{"formula": "scandium thiophosphate (ScPS4)", "sg": "#2", "xc": "sX-LDA", "theoretical band gap E_g [eV]": 2.41}
{"formula": "Co3PdNi", "sg": "R3m", "case": "(11-20) surface, 5.1 Å film", "xc": "GGA-PBEsol", "density of states within about 0.2 eV of the Fermi energy [states/eV per atom]": 1.107, "DOS spin polarization near E_F [%]": -75.32, "highest spin magnetic moment among all atomic sites [μB]": 1.966}
{"formula": "HfAu2Zn", "case": "slab cut parallel to the (110) plane, about 9 Å thick, with Mn for the outermost Hf", "xc": "HSE", "density of states within about 0.2 eV of the Fermi energy [states/eV per atom]": 0.269, "DOS spin polarization near E_F [%]": -11.48, "highest spin magnetic moment among all atomic sites [μB]": 4.603}
{"formula": "Hf3SnO8", "sg": "#3", "case": "Zr_Hf (site 1 of 3), 1 in 6", "xc": "HSE", "remark": "doubtful: it includes the strain energy of another functional's geometry", "energy of substitution [eV]": 0.34}
{"formula": "Hf3Pt2NiAl3", "sg": "#157", "case": "neutral Vac_Pt, 27-atom cell, from the pure elements", "xc": "r²SCAN", "energy of formation [eV]": 3.74}
{"formula": "Ti4CoAl3", "sg": "Cm", "case": "(010) surface, 7.5 Å film", "xc": "rev-vdW-DF2", "remark": "doubtful: it includes the strain energy of another functional's geometry", "γ_surf [J/m²]": 1.97}
{"formula": "ZrNiCuAl", "sg": "#216", "xc": "BLYP", "density of states within about 0.4 eV of the Fermi energy [states/eV per atom]": 0.475}
{"formula": "alpha-titanium trichloride", "sg": "#148", "case": "two-dimensional crystal, 1 layer", "xc": "r²SCAN+D3(BJ)", "magnetic moment per atom [μB/atom]": 0.25}
{"formula": "CsKTe3", "sg": "Cmc21", "xc": "vdW-DF-cx", "theoretical band gap E_g [eV]": 0.56}
{"formula": "HfNiAuAl (10-10) surface", "sg": "#164", "case": "7.3 Å film", "xc": "r²SCAN+rVV10", "E_vac − E_F [eV]": 4.17}
{"formula": "SrNiSiN (100) surface", "sg": "#129", "case": "5.6 Å film", "xc": "GGA-PBEsol", "density of states within about 0.2 eV of the Fermi energy [states/eV per atom]": 0.415}
{"formula": "ScHf5N5", "sg": "#2", "case": "P_N (site 2 of 3), 1 in 15", "xc": "HSE", "density of states within about 0.4 eV of the Fermi energy [states/eV per atom]": 0.264}
{"formula": "Hf3Zr2SSe9", "sg": "#156", "case": "Sb_Se (site 1 of 9), 1 in 36", "xc": "r²SCAN+D3(BJ)", "remark": "doubtful: the moment doesn't fit the electron count, so bands are partly filled on this k-mesh", "M_tot per cell [μB]": 0.556, "highest spin magnetic moment among all atomic sites [μB]": 0.194}
{"formula": "Sn2Ge3Se4Te", "sg": "#8", "xc": "HISS+SOC", "theoretical band gap E_g [eV]": 0.54}
{"formula": "CaPdCuZn (11-20) surface", "sg": "#160", "case": "6.4 Å film", "xc": "HSE", "remark": "doubtful", "density of states within about 0.2 eV of the Fermi energy [states/eV per atom]": 0.324}
{"formula": "ScFe2Al4", "sg": "#139", "case": "Tl_Al, 1 in 16", "xc": "MACE-MPA-0 (machine-learned potential)", "energy of substitution [eV]": 1.86}